DFT results

| Crystal | Symmetry | Case | Functional | Wavenumber of the lowest-lying optical phonon at the Brillouin zone centre (negative if imaginary) [cm^-1] |
|---|---|---|---|---|
| Ni<sub>2</sub>ZrMg | Fm-3m, No. 225 | +2.25% shear strain between [001] and [110] | EAM (force field) | 161.2 |